Calculations on an O atom (bonded to 1 In and 2 Ga; 3.46 Å from the defect) at an O vacancy (charge +2; the missing O was bonded to 2 In and 2 Zn; nearest metals In at 2.0 Å, Zn at 2.2 Å, Zn at 2.3 Å, Ga at 3.4 Å and Ga at 3.8 Å) in low-density amorphous InGaZnO4 (5.24 g/cm³) with DFT-r2SCAN (remark: such values missed their lab check; a learned potential made the glass; includes a lasting rearrangement of the glass) yield a ¹⁷O C_Q of 6.16 MHz and an electric field gradient asymmetry parameter of 0.14.